DFT results

Crystal	Case	Theory	Remark	Work function [eV]
tungsten rhenium sulfide (WReS₄)	sheet, uniaxial strain εxx = +2%, x ∥ shortest lattice vector	r2SCAN	-	4.15
Sn₂HfTe₃S₂Se	sheet, in-plane strain: +1%, biaxial	PBE	-	5.53
ordered WTe₀.₇₅S₁.₂₅	sheet, in-plane strain: -1.5%, biaxial	WC	doubtful	4.95
tungsten molybdenum tin telluride (WMo₂SnTe₈)	sheet, in-plane uniaxial ε = +2.25%, ⊥ shortest lattice translation	rev-vdW-DF2	doubtful	4.66
MoTaSeTe₃	sheet	r2SCAN	doubtful	5.06
hafnium vanadium sulfide (HfVS₄)	sheet, in-plane uniaxial ε = -1.6%, ⊥ shortest lattice translation	PBEsol	-	5.73
GeSc2S2Te2	sheet	PBEsol	doubtful	5.42
lutetium niobium sulfide (LuNbS₆)	sheet, in-plane uniaxial ε = +3%, ⊥ shortest lattice translation	PBE	-	5.75
Nb2CS2	sheet, +3% uniaxial strain along a shortest lattice vector	LDA	-	5.79
CdSiSeTe₂	sheet, in-plane uniaxial ε = -1%, ⊥ shortest lattice translation	PBEsol	doubtful	4.72
SnNb₃Se₂S₆	sheet, in-plane strain: +3%, biaxial	PBEsol	-	5.43
Si	sheet	LDA	-	4.89
SeMoO₆	sheet	LDA	doubtful	8.64
tin molybdenum selenide (SnMoSe₄)	sheet	LDA	-	5.39
Ta₃Se₅S	sheet	PBE	-	5.47
Ga₂SSeTe	sheet	PBEsol	doubtful	5.47
lanthanum yttrium telluride (LaYTe₆)	sheet, in-plane strain: +3%, biaxial	PBEsol	-	5.23
ScCuAsCl	sheet	r2SCAN	doubtful	3.56
tantalum tungsten selenide (TaWSe₄)	sheet, +2% in-plane uniaxial strain perpendicular to the shortest lattice vector, other dimensions fixed	PW91	-	5.33
titanium molybdenum telluride (TiMoTe₄)	sheet, at the lattice parameters of WMoTe₄	PBEsol	-	4.94
iron selenide (FeSe)	sheet	PBEsol	doubtful	4.35
niobium tungsten selenide (NbWSe₄)	sheet	r2SCAN+SOC	-	5.49
molybdenum rhenium sulfide (MoReS₄)	sheet, in-plane strain: -3%, biaxial	PBEsol	-	4.48
VSnSe3S	sheet	RPBE	doubtful	5.28